DFT results

crystal & case & functional & remark & result \\
\hline
Si3H8 adsorbed on Ru/Si-terminated CsCl-type RuSi(110) precovered with 6.2 CO per nm² & 0.97 nm² cell & rev-vdW-DF2 & this method missed its lab check on clean surfaces; it may split as it lands & adsorption energy E$_{ads}$ (negative = bound) -1.20 eV \\
first transition state in the aqueous oxidation of the Ge-Ge bond of Ge(OH)2F-GeH3 (a cluster model of germanium) by H2O2 & 3 further explicit waters, etchant at 1 mol/L, multistep oxidation; at this point: Ge-O forms and H transfer & B3LYP-D4/C-PCM & - & Ge-Ge bond distance (bond to the leaving group) 2.440 angstrom; imag. freq. (abs. value) 370 cm-1; Ge···O distance for the bond being formed 2.099 angstrom; forming bond–leaving group bond angle 92 degrees \\
aqueous conversion of [Bi(NH2OH)2(H2O)6]³⁺ (distorted dodecahedral, singlet, ligand bound by 2 O on N, protonated at amine N ×2) to [Bi(NH2OH)2(H2O)4]³⁺ (octahedral, singlet, ligand bound by 2 O on N, protonated at amine N ×2) & balanced by liquid water; ligand, in any protonation state: hydroxylamine & PBE0-D3(BJ)/SMD//B3LYP-D4 with no outer waters & not checked against measurements & standard-state Gibbs free energy change (25 °C) -5.9 kJ mol⁻¹ \\
amorphous Al$_2$O$_3$ surface with F at an areal density of 7.2 atoms/nm² & surface Al atom (bonded to 4 O and F, and to O of the adsorbate; 1.9 Å below the adsorbate-free surface's top heavy atom) beside intact adsorbed CO2, coverage 0.90 per nm² & PBEsol ΔSCF on r²SCAN+rVV10 geometries & its lab check passed, but had no case like this; one small patch, and a learned potential made the glass; the surface is metastable, as it has a lower form; its calibration, in a metal, may not carry over & Al 2p3/2 BE (vs. E$_{vac}$ of the adsorbate-free surface, one-point calibration to experiment) 81.82 eV \\